Formula & Case & Method & Remark & ¹¹⁵In quadrupole coupling C_Q (eQV_zz/h) [MHz] & Quadrupole asymmetry parameter η \\
\hline
amorphous mixed oxide of indium, gallium and zinc in the atomic proportions 3:1:1 & In atom (bonded to 6 O; 3.45 Å from the defect) at an O vacancy (charge +2; the missing O was bonded to 1 In and 2 Ga; nearest metals Ga at 2.1 Å, Ga at 2.2 Å, In at 2.8 Å, In at 3.4 Å and In at 3.5 Å) & r2SCAN & such values missed their lab check, which had only other elements; a learned potential made the glass & 165 & 0.61 \\